Crystal, Space group, System, Theory, Calculated band gap [eV], measured
NaLi2F3, P2/m, -, HSE06@PBE, 9.78, -
orthorhombic lead bromide, Cmce, under biaxial strain of +2% in the (001) plane, PBE0@PBE, 3.97, unstrained PbBr2 (Pnma): band gap = 4.23 eV (from exciton spectrum)